Computed values

formula & symmetry & system & method & remark & result \\
\hline
Y2Au4ZnGa3 & P-4m2 & - & r2SCAN+rVV10+SOC & - & DOS within ~0.4 eV of E_F 0.441 states/eV per atom \\
Y3Si & Pnma, #62 & - & SevenNet-l3i5 (machine-learned potential) & - & average volume per atom 27.5 Å³/atom \\
Al2MoO6 & P4_2/mnm, #136 & - & GGA-PBEsol & - & elastic stiffness constant C13 135.7 GPa; elastic stiffness constant C33 486.9 GPa; elastic stiffness constant C44 133.8 GPa; Hill-averaged Poisson ratio 0.263; longitudinal sound velocity v_l (polycrystalline) 9.111 km/s; S-wave velocity of the polycrystalline material 5.164 km/s \\
Cs3RbBr4F4 & Amm2 & - & r2SCAN+D4 & - & effective mass of electrons 1.57 m_0 \\
delta-Pd2Al3 & P-3m1 & Co substituting for Pd, 1 in 18 & GGA-PBEsol & - & ΔE_sub 0.76 eV \\
Ti2W5C3N4 & P3m1, #156 & substitutional oxygen on the nitrogen site (O_N) (site 3 of 4), dopant: O, 25% & optB88-vdW & - & DOS within ~0.4 eV of E_F 0.394 states/eV per atom \\
Nb3WC4 & R-3m, #166 & - & r²SCAN & - & enthalpy of formation -0.47 eV atom⁻¹ \\
La2ScAlO6 & P2_1/c, #14 & substitutional mercury on the aluminum site (Hg_Al), on 1 of 4 sublattice sites & B3LYP & - & calculated width of the largest electronic gap close to E_F 3.620 eV; calculated HOMO-LUMO energy gap ΔE_HL 1.383 eV; net spin magnetic moment per cell 1 μB; maximum atom-resolved spin moment 0.288 μB \\
RhCo2(100) & P4/nmm, #129 & 10.3-Å-thick slab & r²SCAN & doubtful: it includes the strain energy of another functional's geometry & γ_surf 2.39 J m⁻² \\
TaCr2 & Fd-3m, #227 & substitutional lithium on the chromium site (Li_Cr), dopant: Li, 25% & r²SCAN & - & DOS within ~0.4 eV of E_F 0.882 states/eV per atom \\
FeIr3Ga2(101) & P4/mmm, #123 & 11.4-Å-thick slab & mBEEF & - & magnetization M 0.64 μB per atom \\
RbTl3I4 & Cmmm & neutral Tl-on-Rb antisite, 32-atom cell, from the pure elements & SevenNet-l3i5 (machine-learned potential) & - & defect formation energy 1.67 eV \\